Task: estimate the HSE06 result for Al at the Si position neighboring H at an interstitial site (Al_Si–H_i) in 4H-SiC (quasi-cubic Si site, spin moment 1 μB in charge state -1 and 0 μB in charge state -2) (remark: one charge is never the lowest (negative U); the pair isn't bound at some charges; such energies were too low in their lab check).
Answer: vertical photoluminescence energy for electron capture at charge -1 0.69 eV, vertical photoionisation energy for electron release from charge state -2 2.18 eV, vertical PL energy, valence band hole captured by the defect at q = -2 0.96 eV and Franck-Condon photoionization energy for hole release from charge -1 2.45 eV